Calculated properties

* adsorbed B2 on Co/Si-terminated CoSi(100): rev-vdW-DF2 (remark: the surface itself rearranges) shortest B-Co distance (adsorbate B, surface Co) 1.95 angstrom, shortest B-Si distance (adsorbate B, surface Si) 1.98 angstrom, B-B bond length of the adsorbed species 1.63 angstrom